Simulation summary

Crystal; Case; Theory; Result
paramelaconite (Cu4O3); neutral O interstitial, supercell size: 28 atoms, chemical potential limit: Cu-rich; SevenNet-0 (machine-learned potential); formation energy 0.95 eV
Hf2Ta2S4TeSe3; 2D sheet; PBE; "mean distance to the nearest neighbour 2.559 Å; height between the outermost atoms 3.590 Å; lattice constant a 7.159 Å; lattice constant b 12.44 Å; mean distance from Se to its 3 nearest neighbours 2.642 Å; mean distance from Te to its 3 nearest neighbours 2.847 Å"